Calculated properties

ωB97M-V/SMD//B3LYP-D4 with no outer waters gives the aqueous conversion of [MnBr(H2O)5]⁺ (octahedral, sextet) to [MnBr(H2O)4]⁺ (trigonal bipyramidal, sextet) (mass-balanced with liquid-phase water) (remark: not checked against measurements) a standard-state Gibbs free energy change (25 °C) of 12.4 kJ mol⁻¹.
PBE0-D3(BJ)/SMD//B3LYP-D4 with no outer waters predicts that the aqueous conversion of [Pd(C10H12N2O8)]²⁻ (square planar, singlet, ligand bound by 2 amine N and 2 carboxyl O) to [Pd(C10H12N2O8)(H2O)]²⁻ (square planar, singlet, ligand bound by 2 amine N and 1 carboxyl O) (balanced by liquid water; ligand, in any protonation state: ethylenediaminetetraacetate) (remark: not checked against measurements) has a standard-state Gibbs free energy change (25 °C) of 17.2 kJ mol⁻¹.
ωB97M-V/SMD//B3LYP-D4 with no outer waters predicts that the aqueous conversion of [Mn(C6H5O7)(OH)(H2O)4]²⁻ (distorted octahedral, sextet, ligand bound by 1 carboxyl O, protonated at alcohol O) to [Mn(C6H5O7)(OH)(H2O)]²⁻ (trigonal bipyramidal, sextet, ligand bound by 1 alcohol OH and 2 carboxyl O, protonated at coordinated alcohol O) (balanced by liquid water; ligand, in any protonation state: citrate) (remark: not checked against measurements) has a standard-state Gibbs free energy change (25 °C) of -40.5 kJ mol⁻¹.
PBE0-D3(BJ)/SMD//B3LYP-D4 with no outer waters gives the aqueous conversion of [VCl2(OH)2(H2O)2]⁻ (octahedral, triplet) to [VCl2(OH)2(H2O)]⁻ (trigonal bipyramidal, triplet) (mass-balanced with liquid-phase water) (remark: not checked against measurements) a standard-state Gibbs free energy change (25 °C) of -12.9 kJ mol⁻¹.
ωB97M-V/SMD//B3LYP-D4 with 12 explicit outer waters and a learned potential's vibrations gives the aqueous conversion of [La(C2O4)2(H2O)4]⁻ (dodecahedral, singlet, ligand bound by 4 carboxyl O) to [La(C2O4)2(H2O)5]⁻ (square antiprismatic, singlet, ligand bound by 3 carboxyl O) (balanced by liquid water; ligand, in any protonation state: oxalate) (remark: not checked against measurements; unsure by about 10 kJ/mol) a standard-state Gibbs free energy change (25 °C) of 18.0 kJ mol⁻¹.
r2SCAN-D4/SMD//B3LYP-D4 with no outer waters gives the aqueous conversion of [Sc(C3H2O4)(OH)(H2O)4] (pentagonal bipyramidal, singlet, ligand bound by 2 carboxyl O) to [Sc(C3H2O4)(OH)(H2O)3] (octahedral, singlet, ligand bound by 2 carboxyl O) (balanced by liquid water; ligand, in any protonation state: malonate) (remark: not checked against measurements) a standard-state Gibbs free energy change (25 °C) of -7.3 kJ mol⁻¹.
r2SCAN-D4/SMD//B3LYP-D4 with no outer waters gives the aqueous conversion of [La(C10H12N2O8)(H2O)3]⁻ (roughly capped square antiprismatic, singlet, ligand bound by 2 amine N and 4 carboxyl O) to [La(C10H12N2O8)(H2O)]⁻ (pentagonal bipyramidal, singlet, ligand bound by 2 amine N and 4 carboxyl O) (balanced by liquid water; ligand, in any protonation state: ethylenediaminetetraacetate) (remark: not checked against measurements) a standard-state Gibbs free energy change (25 °C) of -9.0 kJ mol⁻¹.
ωB97M-V/SMD//B3LYP-D4 with 12 explicit outer waters and a learned potential's vibrations predicts that the aqueous conversion of [Co(NH3)4(H2O)2]²⁺ (octahedral, quartet) to [Co(NH3)4(H2O)2]²⁺ (octahedral, doublet) (remark: not checked against measurements; unsure by about 10 kJ/mol) has a standard-state Gibbs free energy change (25 °C) of 31.0 kJ mol⁻¹.
ωB97M-V/SMD//B3LYP-D4 with 12 explicit outer waters and a learned potential's vibrations predicts that the aqueous conversion of [Sn(C2H7O7P2)(H2O)3]⁺ (seesaw, singlet, ligand bound by 1 phosphoryl O, protonated at alcohol O and phosphoryl O ×3) to [Sn(C2H7O7P2)(H2O)2]⁺ (square pyramidal, singlet, ligand bound by 1 alcohol OH and 2 phosphoryl O, protonated at coordinated alcohol O and phosphoryl O ×3) (balanced by liquid water; ligand, in any protonation state: 1-hydroxyethane-1,1-diphosphonate) (remark: not checked against measurements; unsure by about 10 kJ/mol) has a standard-state Gibbs free energy change (25 °C) of 15.0 kJ mol⁻¹.
PBE0-D3(BJ)/SMD//B3LYP-D4 with no outer waters gives the aqueous conversion of [Ta(C9H6NO)(OH)4] (distorted octahedral, singlet, ligand bound by 1 phenolic O and 1 ring N) to [Ta(C9H7NO)(OH)5] (octahedral, singlet, ligand bound by 1 phenolic O, protonated at ring N) (balanced by liquid water; ligand, in any protonation state: 8-hydroxyquinolinate) (remark: not checked against measurements) a standard-state Gibbs free energy change (25 °C) of 27.0 kJ mol⁻¹.
LC-ωPBE-D3(BJ)/SMD//B3LYP-D4 with no outer waters predicts that the aqueous conversion of [Ba(C4H4O6)(OH)(H2O)5]⁻ (distorted dodecahedral, singlet, ligand bound by 2 carboxyl O, protonated at alcohol O ×2) to [Ba(C4H4O6)(OH)(H2O)4]⁻ (capped trigonal prismatic, singlet, ligand bound by 2 carboxyl O, protonated at alcohol O ×2) (balanced by liquid water; ligand, in any protonation state: L-tartrate) (remark: not checked against measurements) has a standard-state Gibbs free energy change (25 °C) of -1.3 kJ mol⁻¹.
PBE0-D3(BJ)/SMD//B3LYP-D4 with no outer waters gives the aqueous conversion of [Zn(C3H4N2)2(OH)(H2O)2]⁺ (trigonal bipyramidal, singlet, ligand bound by 2 ring N, protonated at ring N ×2) to [Zn(C3H3N2)(C3H4N2)(H2O)3]⁺ (trigonal bipyramidal, singlet, ligand bound by 2 ring N, protonated at ring N) (balanced by liquid water; ligand, in any protonation state: pyrazole) (remark: not checked against measurements) a standard-state Gibbs free energy change (25 °C) of -0.8 kJ mol⁻¹.
r2SCAN-D4/SMD//B3LYP-D4 with no outer waters predicts that the aqueous conversion of [Bi(SO4)(OH)(H2O)5] (distorted pentagonal bipyramidal, singlet, ligand bound by 1 sulfuryl O) to [Bi(SO4)(OH)(H2O)4] (pentagonal bipyramidal, singlet, ligand bound by 2 sulfuryl O) (balanced by liquid water; ligand, in any protonation state: sulfate) (remark: not checked against measurements) has a standard-state Gibbs free energy change (25 °C) of -5.0 kJ mol⁻¹.
LC-ωPBE-D3(BJ)/SMD//B3LYP-D4 with no outer waters predicts that the aqueous conversion of [Pb(C6H6O7)(H2O)5] (distorted pentagonal pyramidal, singlet, ligand bound by 1 carboxyl O, protonated at alcohol O and carboxyl O) to [Pb(C6H6O7)] (trigonal pyramidal, singlet, ligand bound by 1 alcohol OH and 2 carboxyl O, protonated at carboxyl O and coordinated alcohol O) (balanced by liquid water; ligand, in any protonation state: citrate) (remark: not checked against measurements) has a standard-state Gibbs free energy change (25 °C) of -43.1 kJ mol⁻¹.
ωB97M-V/SMD//B3LYP-D4 with no outer waters gives the aqueous conversion of [Zr(C2H4NO2)(C2H5NO2)(OH)(H2O)3]²⁺ (pentagonal bipyramidal, singlet, ligand bound by 1 amine N and 2 carboxyl O, protonated at amine N) to [Zr(C2H5NO2)2(OH)2(H2O)2]²⁺ (pentagonal bipyramidal, singlet, ligand bound by 3 carboxyl O, protonated at amine N ×2) (balanced by liquid water; ligand, in any protonation state: glycinate) (remark: not checked against measurements) a standard-state Gibbs free energy change (25 °C) of -3.1 kJ mol⁻¹.
LC-ωPBE-D3(BJ)/SMD//B3LYP-D4 with no outer waters gives the aqueous conversion of [Pd(SO4)2(H2O)2]²⁻ (square planar, singlet, ligand bound by 2 sulfuryl O) to [Pd(SO4)2]²⁻ (square planar, singlet, ligand bound by 4 sulfuryl O) (balanced by liquid water; ligand, in any protonation state: sulfate) (remark: not checked against measurements) a standard-state Gibbs free energy change (25 °C) of -4.9 kJ mol⁻¹.